monoclinic C₁₃H₉CoNO₅ [C2/c, no. 15] | r2SCAN+rVV10 | spin splitting between the valence band edges: 0.60 eV | fully spin-polarised energy range at the bottom of the conduction band: 0.27 eV